Computed values

- Ba2ZnNAs (space group No. 11), In incorporated on the Zn sublattice, site fraction 1/8: HSE calculated widest gap near the Fermi level 1.040 eV, calculated gap between filled and empty levels 0.000 eV
- CsCO3 (space group R-3c), neutral O vacancy, 40-atom cell: B3LYP calculated widest gap near the Fermi level 3.507 eV, calculated gap between filled and empty levels 0.586 eV, net spin moment of the cell 6 μB, largest spin moment on one atom 0.250 μB
- HgZn7S8 (space group No. 8), neutral antisite Hg on the Zn sublattice (site 1 of 7), 32-atom supercell: GGA-PBEsol calculated widest gap near the Fermi level 1.336 eV, calculated gap between filled and empty levels 1.336 eV
- SiO2 (silica) (space group No. 2), Mg incorporated on the Si sublattice (site 2 of 2), site fraction 1/12: r2SCAN0 calculated widest gap near the Fermi level 4.652 eV, calculated gap between filled and empty levels 2.284 eV, net spin moment of the cell 2 μB, largest spin moment on one atom 0.676 μB [observed: undoped SiO2 (quartz, P3121): band gap 9.0 eV (approximate)]